triclinic Ag2TeS (P1) was studied in r²SCAN, where its computed minimum direct band gap with spin-orbit coupling equals 0.45 eV. rhombohedral TlAg2IrCl6 (R-3) was studied in r2SCAN+rVV10, where its computed minimum direct band gap with spin-orbit coupling equals 2.10 eV. tetragonal KInSnCl4 (I4mm) was studied in r2SCAN+rVV10, where its computed minimum direct band gap with spin-orbit coupling equals 1.56 eV. monoclinic C11H11Br2N2Sb (P21/m) was studied in r2SCAN+rVV10, where its computed minimum direct band gap with spin-orbit coupling equals 2.15 eV. trigonal BiSF (P3m1) was studied in r2SCAN+rVV10, where its computed minimum direct band gap with spin-orbit coupling equals 1.22 eV. CsBiCdBr6 (P312) was studied in r2SCAN+rVV10, where its computed minimum direct band gap with spin-orbit coupling equals 2.81 eV. Within r2SCAN+rVV10, orthorhombic Pb3O(BO3)F (Pbcm) is found to have a computed minimum direct band gap with spin-orbit coupling of 2.45 eV. Within r²SCAN, trigonal RbTlSnF6 (P-31c) is found to have a computed minimum direct band gap with spin-orbit coupling of 4.36 eV. orthorhombic Cs2CuNbTe4 (Fddd) was studied in r2SCAN+rVV10, where its computed minimum direct band gap with spin-orbit coupling equals 1.28 eV. orthorhombic SrCa2PbS4 (Imma) was studied in r2SCAN+rVV10, where its computed minimum direct band gap with spin-orbit coupling equals 2.51 eV. Within r²SCAN, Cs3TeO3F3 (R3) is found to have a computed minimum direct band gap with spin-orbit coupling of 3.66 eV. Within r2SCAN+rVV10, K2PbCdCl6 (P4mm) is found to have a computed minimum direct band gap with spin-orbit coupling of 2.91 eV.